Calculated properties

BaSr2RuSb2O6 [No. 156]
functional: MACE-MPA-0 (machine-learned potential)
volume per atom: 17 Å^3/atom

ScGaSi2O7 [No. 5]
functional: DFT (PBEsol)
static k value: 11

IrPt2 [No. 164]
functional: vdW-DF-cx
DOS near EF (about ±0.2 eV): 1.529 states/eV per atom
mean magnitude of the group velocity on the Fermi surface: 3.908 10⁵ m/s

cesium tetrabromogallate(100) surface [No. 62], 18.2 Å slab
functional: HSE12
remark: doubtful: it includes the strain energy of another functional's geometry
surface energy: 0.1 J m-2

Cu6Zn(10-11) surface [No. 148], 12.7 Å slab
functional: DFT-LDA
calculated electronic band gap: 0.0 eV

Cu2CdGeTe4 [I-42m]
functional: GW (G₀W₀@r²SCAN)
calculated energy gap between occupied and unoccupied states: 0.285 eV

Pt3Al2(10-10) surface [No. 194], 9.3 Å slab
functional: HSE06 hybrid DFT
remark: doubtful: it includes the strain energy of another functional's geometry
surface energy: 1.8 J m-2

D019 WCo3 [No. 194], hafnium replacing tungsten (Hf_W), 1 in every 6 substituted
functional: HSE12
remark: doubtful
net magnetic moment of the simulation cell (spin only): 16.48 Bohr magnetons
max. atomic spin moment ms: 1.371 Bohr magnetons

V5Se4 [I4/m], Cd substituting for V (7-fold site), 1 in 15
functional: HSE06 hybrid DFT
remark: doubtful: it includes the strain energy of another functional's geometry
energy of substitution: 2.7 eV

Nb2MoS5Se [No. 8]
functional: r²SCAN+D3(BJ)
E_f: -1.1 eV per atom

ordered Mo0.25W0.75Pt [No. 42]
functional: vdW-DF2
E_f: -0.2 eV per atom

gallium orthoniobate(010) surface [No. 13], 16.7 Å slab
functional: HSE06 hybrid DFT
calculated electronic band gap: 4.5 eV

ordered Zr0.75Ti0.25S2, sheet
functional: HSE06 hybrid DFT
valence band maximum below the vacuum level: 7.0 eV

Fe2CoAl(110) surface [No. 216], 8.0 Å slab
functional: HISS
remark: doubtful: it includes the strain energy of another functional's geometry
surface energy: 1.2 J m-2

Nb5Pd2(100) surface [No. 139], 8.2 Å slab
functional: PET-OMat-S (machine-learned potential)
surface energy: 2.2 J m-2

In6Al4P7NAs2 [No. 6]
functional: DFT (PBEsol)
E_f: -0.3 eV per atom

ZrTaRu, (110) film, about 11 Å thick, with cobalt in place of the outermost ruthenium
functional: HSE12s
magnetic moment: 0.1 μB per atom

Ca3ZnAl3Ge2 [No. 157], arsenic replacing germanium (As_Ge), 1 in every 6 substituted
functional: OFR2
DOS near EF (about ±0.4 eV): 0.321 states/eV per atom

Rh4Al [No. 87]
functional: r2SCAN meta-GGA
volume per atom: 14 Å^3/atom

ScGeNbO6 [No. 102], neutral germanium-on-niobium antisite (Ge_Nb), 36-atom host supercell
functional: HSE06 hybrid DFT
calculated largest energy gap near the Fermi level: 3.057 eV
calculated energy gap between occupied and unoccupied states: 0.334 eV
net magnetic moment of the simulation cell (spin only): 1 Bohr magnetons
max. atomic spin moment ms: 0.242 Bohr magnetons

LaAsS(010) surface [No. 62], 3.9 Å slab
functional: r²SCAN+D3(BJ)-ATM
remark: doubtful
vacuum work function: 4.9 eV

Ti2W4CN5 [P3m1], neutral W vacancy (site 3 of 4), 48-atom cell
functional: DFT (PBEsol)
DOS near EF (about ±0.4 eV): 0.435 states/eV per atom

NiIn4Ag [No. 123]
functional: optPBE-vdW
DOS near EF (about ±0.4 eV): 0.466 states/eV per atom

YScAl4N6 [No. 6]
functional: HSE06 hybrid DFT
calculated electronic band gap: 2.5 eV